DFT results

tetragonal zircon bismuth vanadium tetraoxide (I4_1/amd, No. 141), calcium substituting for bismuth (Ca_Bi), substitution level 1/6; HSE06 (remark: doubtful: it includes the strain energy of another functional's geometry); substitution energy E_sub: -2.27 eV
MgMn2P2O8F2 (P1, No. 1), neutral fluorine vacancy (VF) (next to 2 Mn), 30 atoms per supercell; HSE06; average outward displacement of the defect's nearest neighbors: 0.141 Å; maximum displacement of a host atom from its unrelaxed position: 0.242 Å
γ-trititanium pentaoxide, silicon substituting for titanium (SiTi) (site 1 of 2), substitution level 1/12; GFN1-xTB (tight binding); electronic DOS in a window of about ±0.4 eV centered on the Fermi energy: 1.290 states/eV per atom
TiSn3S8 (P2/m, No. 10); PET-OMAD-S+D3(BJ) (machine-learned potential) (remark: doubtful: it relaxed to a cell whose proportions differ from the given one's by over 8%; without LO-TO splitting); maximum zone-center phonon frequency (no LO-TO splitting): 354 cm^-1
K3ZrTa2O9 (P-3m1, No. 164), neutral oxygen vacancy (VO) (next to 2 Ta), 30 atoms per supercell; r²SCAN; average outward displacement of the defect's nearest neighbors: 0.255 Å; maximum displacement of a host atom from its unrelaxed position: 0.255 Å
MgPtIn (I4mm, No. 107); HSE06 (remark: doubtful: it includes the strain energy of another functional's geometry); ΔE_f: -0.65 eV/atom
TiAu2 (I4/mmm, No. 139), iron substituting for gold (FeAu), substitution level 1/18; r²SCAN (remark: doubtful); electronic DOS in a window of about ±0.4 eV centered on the Fermi energy: 0.494 states/eV per atom; spin polarization near the Fermi level: 7.76 %; net spin magnetisation per cell: 2.094 Bohr magnetons; largest atomic spin magnetic moment: 2.595 Bohr magnetons
TiNbMoZn(110) (P4mm, No. 99), slab thickness = 9.2 Å; r²SCAN; electronic DOS in a window of about ±0.2 eV centered on the Fermi energy: 0.858 states/eV per atom
tetragonal sodium tetrathioantimonate(001), slab thickness = 10.8 Å; TM; CBM depth below vacuum: 3.86 eV
Mg2Cd2S3Te (P3m1), (11-20) surface, 8.4 Å film; PBEsol; surface energy σ: 0.35 J/m^2
CaZnAs (C2/m, No. 12); PET-OMAD-S (machine-learned potential); softest optical mode frequency at q = 0 (negative if unstable): 101.4 cm^-1
MgSc2Hf(10-10) (R-3m, No. 166), slab thickness = 5.5 Å; HSE12; electronic DOS in a window of about ±0.2 eV centered on the Fermi energy: 0.718 states/eV per atom
LuCuO3 (R-3c, No. 167); PBEsol; R(589 nm): 35.22 %; refractive index at 589 nm: 2.076; extinction coefficient k at 589 nm: 1.832; refractive index at 193 nm: 2.551; extinction coefficient k at 193 nm: 0.636
Hf4Zr3Ti3CuRh (R3m, No. 160); SOGGA; electronic DOS in a window of about ±0.4 eV centered on the Fermi energy: 1.181 states/eV per atom
4H-germanium, substitutional lithium (LiGe) (site 2 of 2), x_Li = 12.5%; r²SCAN; calculated HOMO-LUMO gap: 0.000 eV
CuInSn (P4/nmm); MACE-MPA-0 (machine-learned potential) (remark: without LO-TO splitting); maximum zone-center phonon frequency (no LO-TO splitting): 131 cm^-1